Calculations on Sb substituting for As (site 2 of 2) in La8As5P [I-4] (20% Sb) with PBEsol yield a density of states N(E) averaged over approximately E_F ± 0.4 eV of 0.796 states/eV per atom.